DFT results

DFT (r2SCAN) gives Ca2OSe (Pmmm) a volume of 20.5 Å³ per atom.

r²SCAN+rVV10 predicts that ordered NiTe0.5S0.5 (R3m, #160) has a density of 7.13 g/cm³, an energy above competing phases of 69 meV/atom, a cohesive energy of 4.15 eV/atom and a states at Fermi level of 0.52 per eV per atom.

DFT (r2SCAN) gives Hf2TaC (P21/m) a formation energy of -0.54 eV per atom.

DFT (r2SCAN) predicts that Ga3La5Ba (Pnma, #62) has a formation energy of -0.44 eV per atom.

hybrid DFT (HSE06) gives BaNaAsO4 (P3m1, #156) a magnetic moment of 0.00 μB per atom.

r²SCAN+rVV10 gives Tc2SBr2Cl4 (C2/m) a calculated band gap of 0.00 eV.

r²SCAN+U gives CoAgF5 (C2/c, #15) a calculated band gap of 1.04 eV.

r²SCAN+rVV10 gives ordered AuGe0.5Si0.5P (P1, #1) a bulk modulus of 102 GPa.